First-principles data

crystal & space group & case & functional & remark & result & experiment \\
\hline
triclinic ordered NaInAs$_{0.5}$P$_{0.5}$ & P-1 & - & DFT-r2SCAN & - & bulk modulus B$_{0}$ 33 GPa & - \\
triclinic PbSnSTe & P1 & Se$_{\mathrm{Te}}$ (next to 2 Pb and 4 Sn), 1 in 8 & DFT-r2SCAN & - & calculated max. energy gap near E$_{F}$ 0.304 eV; calculated HOMO-LUMO gap 0.304 eV & - \\
In3Al2PSb4 & R3m & (11-20) surface, 6.6 Å film & DFT-r2SCAN & - & ionisation energy 5.11 eV & - \\
trigonal Hf$_{3}$S$_{2}$SeTe$_{3}$ & P31m & two-dimensional crystal, 1 layer & DFT (LDA) & doubtful: it includes the strain energy of another functional's geometry & formation energy from the elements -1.12 eV/atom & - \\
tetragonal NiCu$_{5}$Al$_{2}$ intermetallic & P4/mmm & neutral Cu$_{\mathrm{Al}}$ (next to 8 Cu and 4 Ni), 32-atom cell, from the pure elements & DFT-HSE06 & doubtful: it includes the strain energy of another functional's geometry & formation energy E$_{f}$ 1.30 eV & - \\
tetragonal copper zinc tin sulfide (Cu$_{2}$ZnSnS$_{4}$) & P-42c & neutral Zn$_{\mathrm{i}}$, 32-atom cell, from the pure elements & DFT-r2SCAN & - & formation energy E$_{f}$ 1.55 eV & - \\
tetragonal titanium chromium silicide (Ti$_{2}$CrSi$_{2}$) & P4/mbm & - & DFT-r2SCAN & - & calculated E$_{gap}$ 0.00 eV & - \\
InGa5Al2N8 & P3m1 & - & DD-r2SCANH & - & calculated max. energy gap near E$_{F}$ 2.906 eV; calculated HOMO-LUMO gap 2.906 eV & - \\
tetragonal ordered AlP$_{0.5}$Sb$_{0.5}$ & I-42d & (110) slab, 8.2 Å film & HSE12 & - & ionisation energy 5.82 eV & - \\
hP16-WB$_{3}$ & P6$_{3}$/mmc & neutral V$_{\mathrm{W}}$ (site 2 of 2), 48-atom cell, B-rich & LAK & doubtful: it includes the strain energy of another functional's geometry & formation energy E$_{f}$ 3.52 eV & - \\
rhombohedral NiAl$_{6}$ intermetallic & R-3 & neutral Ni$_{\mathrm{Al}}$, 63-atom cell, Ni-rich & DFT-PBEsol & - & formation energy E$_{f}$ -1.11 eV & - \\
InGeTe3 & R-3 & sheet, 2 layers & HSEsol & - & calculated minimum direct band gap 1.383 eV & - \\
tetragonal Mg$_{12}$AuIn$_{3}$ intermetallic & P4/mmm & - & r2SCAN+SOC & - & D(E) averaged from about 0.4 eV below to about 0.4 eV above E$_{F}$ 0.399 states/eV per atom & - \\
KCu3Se2 & C2/m & neutral K interstitial, 36-atom cell & DFT-r2SCAN & - & largest atomic shift in the host crystal 0.647 Å & - \\
trigonal ordered Cd$_{0.875}$Zn$_{0.125}$Se$_{0.625}$Te$_{0.375}$ & P3m1 & neutral V$_{\mathrm{Cd}}$ (site 6 of 7), 48-atom cell, from the pure elements & MACE-MPA-0+D3(BJ) (machine-learned potential) & - & formation energy E$_{f}$ 1.72 eV & - \\
orthorhombic yttrium sulfide (Y$_{2}$S$_{3}$) & Pnma & (010) slab, 3.8 Å film & DFT-PBEsol & - & calculated minimum direct band gap 2.792 eV & bulk Y2S3 (monoclinic, P21/m): band gap 2.58 eV \\